Simulation summary

| Compound | Case | Functional | Remark | Result |
|---|---|---|---|---|
| Si(100)-(2×1), with one H on each dimer atom, carrying the product of Ru(dmbd)(CO)3 → Ru(dmbd)(CO)2* + CO | reaction Ru(dmbd)(CO)2* + H2 → RuH(CO)2(dmbd·H)* (and then RuC8H12O2 leaves to the gas), 1.18 nm² cell, gas at 10 Pa | transition-state theory on rev-vdW-DF2//r2SCAN+rVV10 | not checked against measurements; an approximate top, which may be no true saddle | Arrhenius activation energy of the reaction from the adsorbed state (250 °C) 1.23 eV; log10 of the rate constant of the reaction from the adsorbed state in s⁻¹ (250 °C) 0.8; log10 of the reverse rate constant in s⁻¹ (250 °C) 6.9; log10 of the reaction probability per collision (250 °C) -11.9 |
| clean Cu(111) surface | reaction [C3H7O]* + Hf(NMe2)4 → NMe2* + [C3H7O]Hf(NMe2)3 (Hf(NMe2)4 = tetrakis(dimethylamido)hafnium) at a full inhibitor layer of isopropanol (bound by iPrOH → C3H7O* + ½ H2; 3.4 per nm²), 1.48 nm² cell, gas at 10 Pa | transition-state theory on rev-vdW-DF2//r2SCAN+rVV10 | not checked against measurements; from a constrained structure, not a true saddle; with estimated vibrations | Arrhenius activation energy of the reaction from the adsorbed state (250 °C) 0.82 eV; log10 of the rate constant of the reaction from the adsorbed state in s⁻¹ (250 °C) 2.0; log10 of the reverse rate constant in s⁻¹ (250 °C) 3.1; log10 of the reaction probability per collision (250 °C) -13.7 |
| clean (100) surface of TiC | reaction [C4H9S]* + Hf(NMe2)4 → NMe2* + [C4H9S]Hf(NMe2)3 (Hf(NMe2)4 = tetrakis(dimethylamido)hafnium) at a full inhibitor layer of butanethiol (bound by BuSH → C4H9S* + H*; 2.5 per nm²), 1.21 nm² cell, gas at 10 Pa | transition-state theory on rev-vdW-DF2//r2SCAN+rVV10 | not checked against measurements; from a constrained structure, not a true saddle; the true top may be higher; with estimated vibrations | Arrhenius activation energy of the reaction from the adsorbed state (250 °C) 1.28 eV; log10 of the rate constant of the reaction from the adsorbed state in s⁻¹ (250 °C) -2.6; log10 of the reaction probability per collision (250 °C) -14.9 |
| TiN(111), with a full layer of F in the places of the next N | reaction F* + Hf(NMe2)4 → NMe2* + HfF(NMe2)3 (Hf(NMe2)4 = tetrakis(dimethylamido)hafnium), 0.93 nm² cell, gas at 10 Pa | transition-state theory on rev-vdW-DF2//r2SCAN+rVV10 | this method missed its lab check on sticking probabilities; crowded by its periodic images; the saddle may be that of another motion | Arrhenius activation energy of the reaction from the adsorbed state (250 °C) 1.80 eV; log10 of the rate constant of the reaction from the adsorbed state in s⁻¹ (250 °C) -6.7; log10 of the reaction probability per collision (250 °C) -22.3 |
| clean Ru(0001) surface | reaction Ru(acac)3 → Ru(acac)2* + acac* (Ru(acac)3 = tris(acetylacetonato)ruthenium) at a full inhibitor layer of aniline (bound by aniline → C6H6N* + ½ H2; 1.9 per nm²), less one molecule per cell,, 1.57 nm² cell, gas at 10 Pa | transition-state theory on rev-vdW-DF2//r2SCAN+rVV10 | not checked against measurements; with estimated vibrations | Arrhenius activation energy of the reaction from the adsorbed state (250 °C) 0.94 eV; log10 of the rate constant of the reaction from the adsorbed state in s⁻¹ (250 °C) 4.0; log10 of the forward rate per site in s⁻¹, ignoring the reverse reaction (250 °C) 3.7 |
| a-Al₂O₃ (7.2 OH/nm²) | reaction O-H* + MoO2(acac)2 → O-MoO2(acac)* + Hacac (MoO2(acac)2 = bis(acetylacetonato)dioxomolybdenum) at a full inhibitor layer of (dimethylamino)trimethylsilane (bound by SiMe3(NMe2) + H* → SiC3H9* + C2H7N; 2.7 per nm²), 1.11 nm² cell, gas at 10 Pa | transition-state theory on r2SCAN+rVV10 | not checked against measurements; from a constrained structure, not a true saddle; one patch of a glass that a learned potential made; the slab has a lower form; the true top may be higher; with estimated vibrations | Arrhenius activation energy of the reaction from the adsorbed state (250 °C) 1.23 eV; log10 of the prefactor of the reaction from the adsorbed state in s⁻¹ (250 °C) 10.1; log10 of the rate constant of the reaction from the adsorbed state in s⁻¹ (250 °C) -1.7; log10 of the reverse rate constant in s⁻¹ (250 °C) 1.5; log10 of the reaction probability per collision (250 °C) -12.7 |
| hydroxyl-covered (1̄11) face of monoclinic-phase HfO₂ with 2.3 singly coordinated and 2.3 bridging OH species per nm² | reaction O-H* + MoF6 → O-MoF5* + HF (with that O pulled off the surface), 1.31 nm² cell, gas at 10 Pa | transition-state theory on HSE06-D3(BJ)//r2SCAN+rVV10 | r2SCAN+rVV10 missed its lab check on sticking probabilities; a lower path may exist; includes a rearrangement of the surface; the adsorbed and transition states count from slightly different forms of the surface; the adsorbed molecule has a nearly broken bond; with estimated vibrations | Arrhenius activation energy of the reaction from the adsorbed state (250 °C) 0.60 eV; log10 of the rate constant of the reaction from the adsorbed state in s⁻¹ (250 °C) 7.4 |
| SiO₂(101) (α-cristobalite, 4.9 single SiOH/nm²) | reaction Ru(tmm)(CO)3 → Ru(tmm)(CO)2* + CO (Ru(tmm)(CO)3 = tricarbonyl(trimethylenemethane)ruthenium), 1.63 nm² cell, gas at 10 Pa | transition-state theory on ωB97M-V//r2SCAN+rVV10 | r2SCAN+rVV10 missed its lab check on sticking probabilities; a lower path may exist | Arrhenius activation energy of the reaction from the adsorbed state (250 °C) 1.59 eV; log10 of the rate constant of the reaction from the adsorbed state in s⁻¹ (250 °C) -2.5; log10 of the reverse rate constant in s⁻¹ (250 °C) 9.0; log10 of the reaction probability per collision (250 °C) -14.6 |
| β-Si3N4(0001) with 6.0 OH and 6.0 NH per nm² | reaction O-H* + Ru(C6H6)(chd) → O-Ru(C6H6)(chd·H)* (Ru(C6H6)(chd) = (benzene)(1,3-cyclohexadiene)ruthenium), 1.50 nm² cell, gas at 10 Pa | transition-state theory on r2SCAN+rVV10 | this method missed its lab check on sticking probabilities; a lower path may exist; the saddle may be that of another motion; the slab has a lower form | Arrhenius activation energy of the reaction from the adsorbed state (250 °C) 0.81 eV; log10 of the prefactor of the reaction from the adsorbed state in s⁻¹ (250 °C) 12.6; log10 of the rate constant of the reaction from the adsorbed state in s⁻¹ (250 °C) 4.7; log10 of the reverse rate constant in s⁻¹ (250 °C) 11.4; log10 of the forward rate per site in s⁻¹, ignoring the reverse reaction (250 °C) -3.0 |
| bare W(110) | reaction Mo(cht)(CO)3 → C10H7MoO3* + H* (by C-H scission; Mo(cht)(CO)3 = tricarbonyl(cycloheptatriene)molybdenum) at a full inhibitor layer of 3-hexyne (bound by hexyne → C6H9* + ½ H2; 3.4 per nm²), 1.48 nm² cell, gas at 10 Pa | transition-state theory on r2SCAN+rVV10 | not checked against measurements; from a constrained structure, not a true saddle; the top may be a constrained point on the way into the layer; with estimated vibrations | Arrhenius activation energy of the reaction from the adsorbed state (250 °C) 2.74 eV; log10 of the rate constant of the reaction from the adsorbed state in s⁻¹ (250 °C) -17.0; log10 of the reverse rate constant in s⁻¹ (250 °C) 8.3; log10 of the reaction probability per collision (250 °C) -30.0 |
| clean Co(0001) surface | reaction RuCpEt(CO)2 → C9H9O2Ru* + H* (by C-H scission; RuCpEt(CO)2 = dicarbonyl(cyclopentadienyl)(ethyl)ruthenium), 0.84 nm² cell, gas at 10 Pa | transition-state theory on r2SCAN+rVV10 | this method missed its lab check on sticking probabilities; with estimated vibrations | Arrhenius activation energy of the reaction from the adsorbed state (250 °C) 0.22 eV; log10 of the prefactor of the reaction from the adsorbed state in s⁻¹ (250 °C) 13.5; log10 of the rate constant of the reaction from the adsorbed state in s⁻¹ (250 °C) 11.3; log10 of the reverse rate constant in s⁻¹ (250 °C) 11.5; log10 of the reaction probability per collision (250 °C) 0.0 |
| bare cubic-phase TaN(100) with a distortion | reaction Hf(NEtMe)4 → Hf(NEtMe)3* + NEtMe* (Hf(NEtMe)4 = tetrakis(ethylmethylamido)hafnium), 1.54 nm² cell, gas at 10 Pa | transition-state theory on r2SCAN+rVV10 | this method missed its lab check on sticking probabilities; a structure isn't fully relaxed; an approximate top, which may be no true saddle; the ideal slab's distortion is peculiar to this cell | Arrhenius activation energy of the reaction from the adsorbed state (250 °C) 0.39 eV; log10 of the prefactor of the reaction from the adsorbed state in s⁻¹ (250 °C) 12.9; log10 of the rate constant of the reaction from the adsorbed state in s⁻¹ (250 °C) 9.1; log10 of the reverse rate constant in s⁻¹ (250 °C) 3.8; log10 of the reaction probability per collision (250 °C) 0.0 |
| clean Mo(110) surface | reaction C3H8N* + H2 → NMe3 + H* at a full inhibitor layer of trimethylamine (bound by NMe3 → C3H8N* + ½ H2; 3.3 per nm²), 1.54 nm² cell, gas at 10 Pa | transition-state theory on r2SCAN+rVV10 | this method missed its lab check on layers' densities and losses; the saddle may be that of another motion | Arrhenius activation energy of the reaction from the adsorbed state (250 °C) 0.20 eV; log10 of the prefactor of the reaction from the adsorbed state in s⁻¹ (250 °C) 11.6; log10 of the rate constant of the reaction from the adsorbed state in s⁻¹ (250 °C) 9.7; log10 of the reverse rate constant in s⁻¹ (250 °C) 6.6; log10 of the reaction probability per collision (250 °C) -3.1 |
| rutile SnO₂(110), hydroxylated (terminal OH: 4.7 nm⁻², bridging OH: 4.7 nm⁻²) | reaction O-H* + Ru(EtCp)2 → O-Ru(EtCp)* + EtCpH (Ru(EtCp)2 = bis(ethylcyclopentadienyl)ruthenium) at a full inhibitor layer of (dimethylamino)trimethylsilane (bound by SiMe3(NMe2) + H* → SiC3H9* + C2H7N; 2.3 per nm²), 1.29 nm² cell, gas at 10 Pa | transition-state theory on r2SCAN+rVV10 | not checked against measurements; from a constrained structure, not a true saddle; its electronic state is in doubt; sensitive to the slab's thickness; with estimated vibrations | Arrhenius activation energy of the reaction from the adsorbed state (250 °C) 5.84 eV; log10 of the prefactor of the reaction from the adsorbed state in s⁻¹ (250 °C) 14.4; log10 of the rate constant of the reaction from the adsorbed state in s⁻¹ (250 °C) -41.9; log10 of the reaction probability per collision (250 °C) -56.3 |
| amorphous MoO₃ with 4.1 OH/nm² (model of the native oxide on Mo) | reaction [C4H9O3P]H* + Ru(EtCp)2 → [C4H9O3P]Ru(EtCp)* + EtCpH (Ru(EtCp)2 = bis(ethylcyclopentadienyl)ruthenium) at a full inhibitor layer of butylphosphonic acid (bound by BuPO3H2 + OH* → PC4H10O3* + H2O; 3.4 per nm²), 1.46 nm² cell, gas at 10 Pa | transition-state theory on rev-vdW-DF2//r2SCAN+rVV10 | not checked against measurements; its electronic state is in doubt; may be too low, as electrons probably enter the slab's coarsely sampled conduction band; one patch of a glass that a learned potential made; with estimated vibrations | Arrhenius activation energy of the reaction from the adsorbed state (250 °C) 2.26 eV; log10 of the rate constant of the reaction from the adsorbed state in s⁻¹ (250 °C) -7.9; log10 of the forward rate per site in s⁻¹, ignoring the reverse reaction (250 °C) -17.3 |
| clean p(2×2)-reconstructed Ge(100) surface with asymmetric dimers | reaction Si2H6 → SiH2(SiH3)* + H*, 1.28 nm² cell, gas at 10 Pa | transition-state theory on r2SCAN+rVV10 | this method missed its lab check on sticking probabilities; a lower path may exist | Arrhenius activation energy of the reaction from the adsorbed state (250 °C) 0.36 eV; log10 of the prefactor of the reaction from the adsorbed state in s⁻¹ (250 °C) 11.4; log10 of the rate constant of the reaction from the adsorbed state in s⁻¹ (250 °C) 7.9; log10 of the reverse rate constant in s⁻¹ (250 °C) -1.1; log10 of the forward rate per site in s⁻¹, ignoring the reverse reaction (250 °C) 1.3 |